Cu$_2$BeGeSe$_4$ [I$\bar{4}$, tetragonal] was studied in r2SCAN, where its energy of formation equals -0.46 eV/atom.

Within vdW-DF, Pd$_3$Mg$_2$Sb [P$\bar{3}$m1, trigonal] is found to have a volume of 18.0 Å³/atom.

BaSe3 [Pc] was studied in PBEsol, where its energy of formation equals -1.03 eV/atom.

Within AM05, KRhTe2 [P-3m1] (remark: without LO-TO splitting) is found to have a top optical phonon of 206 cm-1.

Ti2NAs [P63/mmc] (on the lattice of Ti2NP) was studied in PBEsol, where its phonon-limited resistivity at 300 K equals 18.9 μΩ cm.

Within HSE06, LiS [P-6m2] is found to have a density of 1.923 g/cm³, a mean distance to the nearest neighbour of 2.362 Å, a lattice constant a of 3.945 Å, a lattice constant c of 4.997 Å and a mean distance from the Li site to its 6 nearest neighbours of 2.603 Å.

Zr2AlIn [I4/mmm] (on the lattice of Zr2ZnIn) was studied in r2SCAN, where its phonon-limited resistivity at 300 K equals 19.2 μΩ cm.

Au$_2$Mg$_2$Ba [I4/mmm, tetragonal] was studied in r2SCAN, where its lattice constant a equals 4.463 Å, its lattice constant c equals 12.67 Å, its density equals 7.630 g/cm³ and its mean distance to the nearest neighbour equals 2.920 Å.